Simulation summary

[r²SCAN] TiNi5 (Cmmm), (0 1 0) slab, 21.1 Å film: surface energy = 2.3 J/m2
[r²SCAN] Co3Si (Cmcm): lattice constant a = 6.197 Å, lattice constant b = 7.351 Å, lattice constant c = 3.682 Å, density = 8.113 g/cm³, mean distance to the nearest neighbour = 2.320 Å, shortest distance between two atoms = 2.304 Å
[PBEsol+D3(BJ)] RbLiSnCl6 (P312), (11-20) slab, 13.0 Å film (remark: doubtful: it includes the strain energy of another functional's geometry): surface energy = 0.5 J/m2
[optPBE-vdW] Li2FeBr4 (Cmmm): largest spin moment on one atom = 3.466 μB